Calculated properties

Task: estimate the r2SCAN+rVV10 result for C16H28MnN10O10 (P-1).
Answer: m_e* 18.00 m_0

Task: estimate the r2SCAN+rVV10 result for monoclinic C₂H₅O₃Re (P2₁/c, #14).
Answer: calculated E_g 4.02 eV